Computed values

| compound | symmetry | case | theory | remark | result |
|---|---|---|---|---|---|
| AgCuAu2Sn2(0 1 0) surface | Cmme, #67 | slab thickness = 19.9 Å | HSE06 | - | E_vac − EF 4.58 eV |
| SrAgZn2In(1 0 0) surface | Imm2, #44 | slab thickness = 4.3 Å | SevenNet-0 (machine-learned potential) | - | surface formation energy 0.58 J m-2 |
| La2PtZn3Ga4 | P-4m2, #115 | neutral interstitial gallium, 30-atom simulation cell, with respect to the elemental phases | PBEsol | - | formation enthalpy 1.46 eV |
| Sc2NiIn(1 1 0) surface | P4/mmm, #123 | slab thickness = 6.7 Å | HSE06 | - | E_vac − EF 3.82 eV |
| orthorhombic calcium zirconate | - | strontium atom occupying a zirconium lattice site, substitution level 1/8 | PBEsol | - | total magnetic moment per cell 2 μ_B; maximum atom-resolved spin moment 0.416 μ_B |
| Pd6Zn2B | - | (111) film, about 9 Å thick (on the ordered crystal's own axes), with Pt for the outermost Pd | HSE12s | doubtful | E_vac − EF 5.42 eV |
| MoSn3S4Te4 | Cm, #8 | bismuth atom occupying a tellurium lattice site (4-fold site), substitution level 1/8 | r2SCAN+SOC | doubtful: it includes the strain energy of another functional's geometry | substitution energy E_sub 0.42 eV |
| CuTeSe | P2_13, #198 | phosphorus atom occupying a selenium lattice site, P doping level: 12.5% | vdW-DF | - | N(E) within ~0.4 eV of EF 0.672 states/eV per atom |
| La4Pt | I4/m, #87 | neutral oxygen interstitial, 25-atom simulation cell, with respect to the elemental phases | PBEsol | - | formation enthalpy -5.33 eV |
| Cu3Au-type TiIr3(1 1 1) surface | - | slab thickness = 4.4 Å | r2SCAN | doubtful | N(E) within ~0.2 eV of EF 0.655 states/eV per atom |
| Ir3Rh | - | (111) slab, thickness of about 9 Å, with substitution of the outermost Rh by Zr | HISS | - | calculated Eg 0.00 eV |
| TiPtSTe3 | P3m1 | N substituting for S, 1 in 4 | rVV10 | - | N(E) within ~0.4 eV of EF 0.443 states/eV per atom; total magnetic moment per cell 0.000 μ_B; maximum atom-resolved spin moment 0.000 μ_B |
| Hf2V2C3 | C2/m | (001) surface, 14.9 Å film | PBEsol | - | mean nearest-neighbour (NN) spacing 2.052 angstrom; film thickness (nucleus to nucleus) 13.20 angstrom; shortest interatomic distance 1.905 angstrom |
| HoCsSe2 | R-3m, #166 | - | r2SCAN | - | maximum atom-resolved spin moment 3.848 μ_B |
| marcasite-type ruthenium dinitride(0 0 1) surface | - | slab thickness = 4.0 Å | r2SCAN | - | E_vac − EF 3.67 eV |
| MgLaZn | P-62m | (10-10) surface, 12.7 Å film | r2SCAN+SOC | doubtful | N(E) within ~0.2 eV of EF 0.969 states/eV per atom |
| Ti4N5(1 0 0) surface | I4/m, #87 | slab thickness = 9.9 Å | r2SCAN | - | surface formation energy 1.54 J m-2 |
| BaSiF6 (barium hexafluorosilicate) | R-3m, #166 | (11-20) surface, slab thickness = 3.6 Å | HSEsol+SOC | - | E_vac − E_VBM 10.03 eV |
| PtPdS4 | C2/m | - | LDA | doubtful: it relaxed to a cell whose proportions differ from the given one's by over 8% | atomic volume 16.1 Å³ per atom |
| Zr2AuGe2 | P4/mbm | Sc substituting for Zr, 1 in 12 | HSE06 | - | N(E) within ~0.4 eV of EF 0.292 states/eV per atom |
| WMoSSe3 | P2/m, #10 | - | optB88-vdW | doubtful: it includes the strain energy of another functional's geometry | formation energy per atom -0.69 eV/atom |
| AgAuTe | C2/m | (001) surface, 22.2 Å film | SCAN+rVV10 | - | N(E) within ~0.2 eV of EF 0.155 states/eV per atom |
| YbAu3(0 0 1) surface | Pmmn, #59 | slab thickness = 10.4 Å | HSE06 | - | calculated Eg 0.00 eV |
| Sr5Zn6 | Cmmm, #65 | neutral missing zinc atom (site 2 of 3), 33-atom simulation cell, Sr-rich chemical potentials | PBEsol | - | formation enthalpy 0.37 eV |
| monazite-type calcium sulfate | P2_1/c, #14 | - | SG4 | - | calculated largest spacing between adjacent energy levels near the Fermi level 6.171 eV; calculated energy separation between the highest filled and lowest empty states 6.171 eV |
| LaMn2GeSi | I4mm | Re substituting for Mn, 1 in 10 | PBEsol | - | N(E) within ~0.4 eV of EF 0.675 states/eV per atom; spin polarization near EF -15.77 %; total magnetic moment per cell 16.92 μ_B; maximum atom-resolved spin moment 2.062 μ_B |
| Hf2PdCu2(1 0 1) surface | P4/mbm, #127 | slab thickness = 12.3 Å | PBEsol | - | surface formation energy 2.04 J m-2 |
| ScPd5Ag2 | - | (100) slab, t_film ≈ 8 Å, surface ∥ parent {110}_tet, Au replacing the outermost Ag | HSE06 | - | N(E) within ~0.2 eV of EF 0.291 states/eV per atom |
| W2NCl8 | P-1, #2 | sulfur atom occupying a chlorine lattice site (site 4 of 4), substitution level 1/24 | LDA | doubtful: it includes the strain energy of another functional's geometry | substitution energy E_sub 1.21 eV |
| ordered OsSi0.75Ge0.25 | R3, #146 | - | SevenNet-0 (machine-learned potential) | - | atomic volume 14.0 Å³ per atom |
| NiCuSb2 | P-3m1 | (10-10) surface, 14.0 Å film | r2SCAN | - | mean nearest-neighbour (NN) spacing 2.542 angstrom; film thickness (nucleus to nucleus) 12.58 angstrom; shortest interatomic distance 2.491 angstrom |
| Sc2InS | - | (11-20) slab, roughly 9 angstroms thick, using the ordered phase's crystallographic axes, outermost sulfur atoms replaced by tellurium | MS-PBEl | - | E_vac − EF 3.19 eV |